Calculated properties

formula & symmetry & case & functional & computed smallest direct gap [eV] \\
\hline
P4SeO7 & P-1 & at 2 GPa & TASK & 4.055 \\
beta-Ge$_3$N$_4$ & P6$_3$/m & ε$_{biax}$ = +3% in the (11$\bar{2}$0) plane & PBEsol & 1.775 \\
C$_{17}$H$_{22}$O$_5$S & P1 & at 1.5 GPa & RS-DDH & 5.938 \\
B$_6$PBi$_3$Sb$_2$ & P3m1 & ε_[1$\bar{1}$00] = +2.4%, uniaxial & HSEsol & 0.208 \\
C$_8$H$_8$ClNO$_6$ & P$\bar{1}$ & at 6 GPa & HSEsol & 3.711 \\
SnPt$_4$S$_{10}$ (tin platinum sulfide) & C2/m & - & LDA & 0.956 \\
W$_2$MoS$_4$Te$_2$ & Cm & ε_[010] = -1%, uniaxial & r²SCAN+D3(BJ) & 1.437 \\
C$_3$Se$_8$ & P$\bar{1}$ & - & HSE06+D3(BJ) & 2.043 \\